First-principles data

the first transition state in the aqueous cleavage of the Ge-N bond of Ge(OH)3-NHGe(OH)3 (a cluster model of the oxidised surface of a nitride of Ge) by HF2⁻, 3 further explicit waters, etchant at 1 mol/L, associative path; at this point: Ge-F forms | B3LYP-D4/C-PCM | Ge–N distance to the leaving group: 1.810 Å | absolute value of the imaginary frequency: 106 cm-1 | length of the forming Ge–F bond: 2.460 Å | bond angle between the attacking and departing groups: 79 deg
TiNCl₂(a) → TiNCl(a) + Cl(a) on TiN(100)-N/Ti | harmonic transition-state theory on RPBE//rev-vdW-DF2 | log10 k_fwd (s⁻¹) at 200 °C: -2.4 | log10 k_fwd (s⁻¹) at 300 °C: 0.3 | log10 k_fwd (s⁻¹) at 400 °C: 2.1 | log₁₀(k_−1/s⁻¹), reverse step, per site with θ = 1 for each reacting adsorbate, T = 300 °C: 8.3
a-SiO₂ with a surface OH coverage of 4.1 per nm², reaction O-H* + Hf(OiPr)4 → O-Hf(OiPr)3* + iPrOH (Hf(OiPr)4 = tetraisopropoxohafnium) at a full inhibitor layer of bis(dimethylamino)dimethylsilane (bound by SiMe2(NMe2)2 + H* → SiC4H12N* + C2H7N; 2.1 per nm²), slab cell with a surface area of 1.45 nm² | rev-vdW-DF2//r²SCAN+rVV10 (remark: not checked against measurements; one patch of a glass that a learned potential made; the separated products may be too high; the slab has a lower form) | energy of the separated products relative to the separated reactants: -0.10 eV
diffusion of the Al vacancy along the coincidence interface of NiAl(110) with two sheets of graphene, coincidence lattice of 9:20 surface meshes, azimuthal rotation 30°, graphene strained by 0.8% and -1.2% | r²SCAN+rVV10 (remark: the same calculation in r2SCAN missed its lab check; an idealized interface) | ΔEm ([001]): 1.56 eV | ΔEm ([11̄0]): 1.79 eV | minimum migration barrier over directions, relative to the bulk value: -0.51 eV | migration barrier in the easiest direction minus the bulk's, plus the segregation energy: -0.37 eV
perovskite CaTiO3 with 6 Zr for Ti in 8 formula units, one quasi-random cell, stress-free, space group P21, pseudocubic axes a ≤ b ≤ c | DFT (LDA) (remark: not checked against measurements; the cell is polar, so this may be a frozen ferroelectric's response; includes local shifts around the defects) | formal-charge ionic polarization: 5.2 μC cm⁻²
gas-phase dissociative ionization e⁻ + SiMe2Cl → SiMe2 + Cl⁺ + 2 e⁻ | CCSD(T)//ωB97X-D3(BJ) (remark: not checked against measurements) | thermochemical threshold Eth(0 K): 16.62 eV
the reaction RuO4* → RuO3* + O* on Ru(0001) precovered with 7.9 H per nm², 1.02 nm² cell | rev-vdW-DF2 (remark: this method missed its lab check on clean surfaces' barriers; an adsorbed state may be short-lived; it may split as it lands; no saddle, as the path falls straight to the products; the top lies below the separated reactants or products) | ΔE_max of the proposed path vs. adsorbed reactant: -0.09 eV
gaseous SeO3, name: selenium trioxide | ωB97M-V//ωB97X-D3(BJ) | O 2p character of the excess-electron orbital in the relaxed anion: 65 % | Se 4p character of the excess-electron orbital in the relaxed anion: 16 % | Se 4s character of the excess-electron orbital in the relaxed anion: 13 % | weight of the relaxed anion's excess-electron orbital outside the span of the occupied free-atom shells: 6 % | root-mean-square radius of the excess electron's orbital at the optimized anion geometry: 1.7 Å